First-principles data

## HgCd₂MgTe₄, film with its surfaces parallel to the (112̄0) planes, thickness ≈ 9 Å
BEEF-vdW results
calculated Eg (direct): 1.387 eV

## InCaF₆ in Fm3̄m, (001) surface, 17.2 Å slab
DFT-PBEsol results
workfunction: 9.70 eV

## Ni₆Pd₂N in Fm3̄m, (111) surface, 16.9 Å slab
DFT (LDA) results
DOS within ~0.2 eV of EF: 1.362 states/eV per atom

## Au₁₂MoCr₂ in I4/m
DFT-r2SCAN results
crystallographic density Dx: 16.52 g/cm^3
nearest-neighbor distance averaged over all atoms: 2.856 Å
lattice constant a: 6.507 Å
lattice parameter c: 12.17 Å
average distance d_avg from Cr to the 12 nearest atoms: 2.889 Å
average distance d_avg from Mo to the 12 nearest atoms: 2.884 Å

## Li4RuH6 in R-3c, neutral Ru-on-Li antisite (8-fold site), 44-atom cell, from the pure elements
DFT-r2SCAN results
formation energy E_f: 3.79 eV

## SnFeAg₂Se₄ in Pmn2₁
r²SCAN+rVV10 results
highest spin magnetic moment among all atomic sites: 3.392 μ_B

## Nb₄Hf₂CN₅ in P3m1, neutral missing N atom (V(N)) (site 4 of 5), relative to the pure elements, supercell of 48 atoms
DFT-r2SCAN results
formation energy E_f: 3.17 eV

## Li2HgHF6 in C2/m
r²SCAN+SOC results
calculated electronic band gap: 0.00 eV

## AlCu₅Co in R3m
DFT-PBEsol results
atomic volume: 11.7 A^3/atom

## NiV in P4/nmm
DFT (LDA) results
DOS within ~0.4 eV of EF: 0.982 states/eV per atom

## body-centered cubic V, (0001) surface, 10.6 Å slab
DFT (LDA) results
remark: doubtful: it includes the strain energy of another functional's geometry
surface energy: 2.97 J/m^2
lab value: V (bcc, Im-3m): mean surface energy = 2.5 J/m²

## Cu₂Au₄Ag₄Mn in Cm
DFT-r2SCAN results
DOS within ~0.4 eV of EF: 0.286 states/eV per atom
spin polarization near EF: -7.31 %
highest spin magnetic moment among all atomic sites: 4.392 μ_B
mixing enthalpy with respect to C2/m MnAu₈Cu₂ and C2/m MnAg₈Cu₂: -41.41 meV atom⁻¹

## Mo₂NbTiN₄ in P6̄m2, neutral Nb antisite on the Mo site (Nb(Mo)), 32-atom supercell
DFT-r2SCAN results
DOS within ~0.4 eV of EF: 0.376 states/eV per atom

## Al₃CuAu₂Hf₃ in P6̄2m, (101̄0) surface, 17.5 Å slab
DFT-r2SCAN results
nearest-neighbor distance averaged over all atoms: 2.628 Å
vertical distance between the film's topmost and bottommost nuclei: 15.91 Å
minimum interatomic distance: 2.525 Å

## TcKRb₂O₄ in I4̄, (100) surface, 12.7 Å slab
SCAN+rVV10 results
electron affinity (EA): 2.35 eV

## Al₂In₄NP₅ in Pm, Sn-on-P substitution (Sn(P)) (site 4 of 5), site fraction 1/10
DFT-HSE06 results
remark: doubtful
total spin magnetic moment of the cell: 0.250 μ_B
highest spin magnetic moment among all atomic sites: 0.067 μ_B